trigonal Pt₂Al₃ (P-3m1), 0.2 at.% excess Pt by PBEsol + dilute-defect thermodynamics (remark: the same calculation in r2SCAN missed its lab check on diffusion in compounds; a lower path may exist) -> apparent activation energy for diffusion parallel to c by the Pt vacancy mechanism at 300 °C, formation and migration energies combined 5.74 eV, total effective activation energy Qc for diffusion parallel to the c axis by the Al antisite/vacancy defect pair at 300 °C, sum of formation and migration terms 9.54 eV, total effective activation energy Qc for diffusion parallel to the c axis by the Pt antisite/vacancy defect pair at 300 °C, sum of formation and migration terms 2.69 eV, Q_eff for c-axis diffusion via divacancies at 300 °C, E_f + Em 5.44 eV, Ea,eff for Pt_i-mediated diffusion along [001] at 300 °C (formation + migration) 3.12 eV